First-principles data

At the PBEsol level, FeCoB (iron cobalt boride) (Ima2, no. 46) shows an energy of mixing ΔE_mix (reference states: Fe2B and Co2B, both in space group I4/mcm) of -10.57 meV atom⁻¹, a Poisson's ratio (Hill) of 0.288, a vL (polycrystal) of 7.527 km/s, a speed of sound (shear waves, polycrystal) of 4.108 km/s and a Debye temperature from elastic constants of 667.1 K.
According to MACE-MPA-0 (machine-learned potential), FeCo3B2 (iron cobalt boride) (Fmm2, no. 42) (remark: doubtful: the cell and its end members may not have kept one structure) has an energy of mixing ΔE_mix (reference states: Fe2B and Co2B, both in space group I4/mcm) of -7.495 meV atom⁻¹.